Computed values

compound; space group; method; average hole effective mass (HSE06) [mₑ]
CdBeTe2; I-42d; HSE06 with spin-orbit coupling where it matters, averaged at 300 K, over all directions; 0.50